| formula | space group | system | method | remark | result | lab value |
|---|---|---|---|---|---|---|
| GaAlIn2Sc2N6 | Pmm2, No. 25 | cadmium replacing indium (Cd(In)) (site 2 of 2), 1 in 4 | SevenNet-0 (machine-learned potential) | - | energy of substitution 0.5 eV | - |
| Si2CGe | P-4m2, No. 115 | - | PBEsol | - | formation enthalpy 0.3 eV per atom | - |
| BiSbSeTe2 | Cm | neutral H interstitial, 30-atom cell | PBE+D3(BJ) | - | largest displacement of a host atom 0.282 Å | - |
| 4Ha-NbSe2 | - | 2D form, 1 layer | LDA+SOC | - | DOS within ~0.2 eV of E_F 0.918 states/eV per atom | - |
| Sn3SSe5 | Cm, No. 8 | - | PBE+D3(BJ) | - | volume per atom 25 Å³/atom | - |
| In | R-3m | (0001) surface, 9.8 Å film | PBE | - | average nearest-neighbor distance 3.289 Å; film thickness (nucleus to nucleus) 7.780 Å; shortest nearest-neighbor distance 3.251 Å | - |
| orthorhombic MgGeN2 | Pna21 | (100) surface, 5.5 Å film | LDA | - | valence band maximum below the vacuum level 5.2 eV | - |
| cubic Laves phase BiAu2 | - | - | PBEsol | - | lattice constant a 7.940 Å | a = 7.958 Å (maldonite (Cu2Mg type), 298 K, X-ray diffraction) |
| GaIn3Te4 | - | 2D form | r²SCAN | - | average nearest-neighbor distance 2.735 Å; thickness excluding van der Waals radii 5.522 Å; lattice constant a 4.271 Å; cell length b 7.407 Å; In–neighbour distance averaged over the 4 closest atoms 2.816 Å; Ga–neighbour distance averaged over the 4 closest atoms 2.691 Å | - |
| Bi2Te3 | R-3m, No. 166 | 2D form, 1 layer | r²SCAN+D3(BJ) | - | valence band maximum below the vacuum level 5.6 eV | Bi2Te3 (R-3m): ionisation energy = 5.3 eV (photoemission threshold) |
| Pd2SiGe | Pmc2_1, No. 26 | - | PBE | - | DOS within ~0.4 eV of E_F 0.267 states/eV per atom | - |
| Cs2O (11-20) | R-3m, No. 166 | 8.5 Å film | PBE | - | valence band maximum below the vacuum level 2.0 eV | - |
| Cu2Y | Imma, No. 74 | neutral copper vacancy defect (Vac(Cu)), 24-atom cell, Y-rich | LDA | doubtful: it includes the strain energy of another functional's geometry | E_form 0.9 eV | - |
| Sn2AuCuMg2 | P-4m2, No. 115 | - | LAK | - | calculated energy band gap 0.0 eV | - |
| IrTe2 | C2/m | - | PET-OMat-S (machine-learned potential) | - | formation enthalpy -0.3 eV per atom | - |
| B20 NiSi | - | platinum replacing nickel (Pt(Ni)), 1 in 16 | r²SCAN | - | energy of substitution 0.4 eV | - |